Calculated properties

Cd4TeSe3 (Pmm2) by r²SCAN+rVV10 → calculated density 5.66 g cm⁻³, signed distance to the hull of all other phases (positive above) 8 meV atom⁻¹, cohesive energy E_c 2.64 eV per atom
cubic spinel In₅AgS₈ (F4̄3m), Sn at the In position (Sn_In) by the study of a defect (r²SCAN, against HSE06's band edges) → defect formation energy E_f (E_F at midgap, most favorable chemical potentials) -0.51 eV
Zr₄As₃ (I4̄3d) by HSE06 → calculated bandgap 0.00 eV
CoNiAs2 (P-3m1) by r2SCAN → calculated density 8.06 g cm⁻³, signed distance to the hull of all other phases (positive above) 43 meV atom⁻¹, cohesive energy E_c 4.00 eV per atom, DOS at E_F 0.57 per eV per atom
(100) Au₂Cs₃ surface (Pnma) by r2SCAN → surface formation energy 0.15 J/m²
Cr3(PO4)2 (P21/c), (011) surface by r²SCAN+U+rVV10 → ionisation energy 4.58 eV
zinc-blende GaAs (F-43m) by the study of doping limits (r²SCAN+rVV10, against HSE06's band edges) → n-type Fermi-level pinning position below the conduction band edge -0.22 eV, p-type dopability limit above the valence band edge -0.94 eV
ZrAg₃Te₄ (P4̄3m) by r²SCAN+rVV10 → calculated density 6.02 g cm⁻³, signed distance to the hull of all other phases (positive above) 91 meV atom⁻¹, cohesive energy E_c 3.52 eV per atom, DOS at E_F 1.02 per eV per atom
Ga₂CuRh (Fm3̄m) by r2SCAN → heat of formation -0.33 eV per atom
(310) AlIn₂N₃ surface (Cmc2₁) by r2SCAN → surface formation energy 1.72 J/m²
(201) Nd₂LiSi₂ surface (P4/mbm) by the study of adsorption in HSE06 (starting from r²SCAN's structures) → hybrid-DFT (HSE06) adsorption energy for *H -0.696 eV, HSE06 adsorption energy of CO -1.41 eV, HSE06 adsorption energy of H relative to that of CO 0.71 eV
LaLi₂Ge₂ (I4/mmm) by r2SCAN → heat of formation -0.68 eV per atom